Computed values

According to rev-vdW-DF2, the reaction Si2Cl6* → 2 SiCl3* on Si-terminated TaSi2(10-12) precovered with 5.2 I per nm² (1.53 nm² cell) (remark: this method missed its lab check on clean surfaces' barriers; only an estimate, as no saddle converged) has an energy barrier for the surface reaction from the adsorbed initial state of 2.23 eV and an E$_{TS}$ − E(gas-phase reactant) of 1.66 eV.
At the r2SCAN level, an O atom (bonded to 3 Ga; 2.95 Å from the defect) at interstitial H (charge +1; as a hydroxyl; nearest metals Ga at 2.5 Å, Ga at 2.6 Å, Ga at 2.7 Å, Zn at 2.9 Å and Ga at 2.9 Å) in Ga-Zn-O in the amorphous phase (Ga:Zn at. ratio 2:1) (remark: not checked against measurements; a learned potential made the glass; includes a lasting rearrangement of the glass; without the cell's charged background, about 0.2 eV higher per unit of positive charge; with the core hole its sign may differ) shows an O 1s binding energy shift without final-state effects, relative to the O average in the defect-free film of 0.65 eV and an initial-state oxygen 1s core-electron binding energy minus that of the same atom without the defect of 0.26 eV.
At the HSE06 on r2SCAN geometries level, an O atom (bonded to 4 In; 3.94 Å from the defect) at interstitial H (charge +1; as a hydroxyl; nearest metals Zn at 2.3 Å, In at 2.4 Å, In at 2.4 Å, In at 2.6 Å and In at 3.7 Å) in amorphous In-Zn oxide (In:Zn = 5:1) (remark: such values missed their lab check; a learned potential made the glass) shows a ¹⁷O C_Q of 2.21 MHz.
At the RPBE ΔSCF on r2SCAN+rVV10 geometries level, a surface Ru atom (bonded to H and 9 Ru, and to 2 C of the adsorbate; 0.1 Å above the adsorbate-free surface's top heavy atom) beside intact adsorbed Ru(acac)3 on bare Ru(0001) (coverage 0.63 per nm²) (remark: its lab check passed, but had no case like this; partly dissociated, with a bond stretched by over 18%) shows a Ru 3d5/2 core-level binding energy relative to E$_F$ (calibrated against one experimental peak) of 279.71 eV and a ΔE$_B$(Ru 3d5/2) relative to the substrate line of -0.29 eV.
According to rev-vdW-DF2, SiHI$_2$(ads) → SiHI(ads) + I(ads) on Si-terminated Mo$_5$Si$_3$(110) has a breaking Si-I bond distance at the TS of 2.80 Å, a magnitude of the imaginary frequency at the transition state in the rigid-slab approximation of 40 cm-1, a q$_{Bader}$(ads) at the TS of -0.38 e and a zero-point energy correction to the forward activation energy of -0.02 eV.
According to DD-PBE0 + transition-state theory with r2SCAN prefactors, an O vacancy in amorphous Ga-Zn oxide (Ga:Zn = 5:1) (mean over samples) (remark: a learned potential made the glass; not checked against measurements) has a log10(D [cm²/s]) (q = +2, T = 100 °C) of -24.1.
At the r2SCAN with semicore states level, an In atom (bonded to 6 O at 2.10 to 2.58 Å) in In-Ga-Zn oxide (amorphous, 2:1:3 metal atomic ratio) (defect-free quenched configuration #6) (remark: such values missed their lab check, which had only other elements; a learned potential made the glass) shows a quadrupole coupling constant C_Q of ¹¹⁵In of 206 MHz.
According to r2SCAN molecular dynamics, a recoiling As atom in AlAs in F-43m (bonded to 4 Al, 144-atom cell at 0 K, kicked along [-0.2 -1 -0.57], 29° from pointing at a bonded neighbour, on a line that passes 1.2 Å from the Al atom 2.1 Å ahead, one trajectory after a recoil of 29.7 eV) has a distance of the primary knock-on atom (PKA) from its initial position at 675.39 fs of 6.03 Å.
According to r2SCAN, In$_2$O$_3$:I (Ia-3, [I] = 4.8×10²⁰ cm⁻³, 1.04% of O sites) (periodic charge-neutral doping, pristine r2SCAN lattice constants, SOC not included) (remark: not checked against measurements) has a height of the Fermi level above the conduction band bottom in the undoped crystal with the same free-electron density and a uniform neutralising background of 0.846 eV.
At the r2SCAN on HSE06 geometries level, the complex formed by a Ge substitutional on Y and a vacancy on the O sublattice in cubic yttrium oxide in Ia-3, #206 (charge -2, spin 1/2, on the Y site with 6 O at a mean 2.28 Å, about C1 symmetry, nucleus: O with 4 Y at 2.19 to 2.32 Å, 3.43 Å from the atom with the most spin) (remark: in a test radical the isotropic part was over 25% off the all-electron value) shows an isotropic hyperfine interaction with the oxygen-17 nucleus of -11.4 MHz and an axial component of the ¹⁷O hyperfine tensor, (A∥ − A$_{iso}$)/2 of -2.82 MHz.
According to HISS, near-interfacial V_N (H added) in Si$_3$N$_4$/Si(001) (0.3 Å from interface 1 on the amorphous Si$_3$N$_4$ side) (remark: one site in one model; shallow levels aren't counted; the passivant doesn't stay bonded at the defect; the defect moves or rebonds away from this site; includes a wider rearrangement of the stack; its depth differs with its charge) has a most stable defect charge state with the Fermi energy at the top of the silicon valence band of 2 e and an equilibrium charge state at E$_F$ = E$_C$ in Si of 0.00 e.
At the r2SCAN+rVV10 level, the band of the bend of CH bonded to two C and two Ta (mixed with the C-C stretch of CH bonded to two C and Ta; the 5th highest in wavenumber of 9 such; 2 modes per cell) at the reacting site after the step RuCp2 → Ru(C5H5)* + C5H5* on bare (110)-oriented Ta (A$_{cell}$ = 1.2 nm²) (remark: such values missed their lab check in r2SCAN+rVV10; the product may have lower forms) shows a harmonic freq. (intensity-weighted avg.) of 960 cm-1.